[HSE06 ΔSCF on r²SCAN+rVV10 geometries] hydroxylated monoclinic ZrO2 (-111) facet with 4.5 μ-OH groups per nm², surface Zr atom (bonded to 6 O; 1.9 Å below the adsorbate-free surface's top heavy atom) beside reacted Ta(NMe2)5 (turned into C10H31N5Ta (with H from the slab, on O)), coverage 0.75 per nm² (remark: its lab check passed, but had no case like this; other products may be lower; less sure for a transition metal in a compound): Zr 3d5/2 chemical shift referenced to the substrate's own Zr 3d5/2 line = 0.04 eV